Calculated properties

trigonal Ba₂AlGa₃O₈ [#143] by DFT-HSE06 (remark: doubtful: the cell and its end members may not have kept one structure) → E_mix (ref. BaAl₂O₄ and BaGa₂O₄, both P6322) 1.552 meV per atom
Ba2Al3GaO8 [P3] by DFT-r2SCAN (remark: doubtful: the cell and its end members may not have kept one structure) → E_mix (ref. BaAl₂O₄ and BaGa₂O₄, both P6322) 1.681 meV per atom